{"formula": "AlFHfN2", "sg": "#187", "case": "(11-20) facet, 6.6 Å film", "xc": "PBE0@PBE", "electron affinity [eV]": 3.48}
{"formula": "Al4As2GaIn3P6", "sg": "#8", "xc": "PET-OMAD-S (machine-learned potential)", "bulk modulus [GPa]": 71}